Computed values

We ran PBEsol on CuGeF6 (space group P-1, #2) and found that its θD from the mean sound velocity is 356.2 K. When Cu3Au3Ga2 (space group Fmmm) is calculated with PET-OMAD-S (machine-learned potential), the θD from the mean sound velocity is 188.9 K.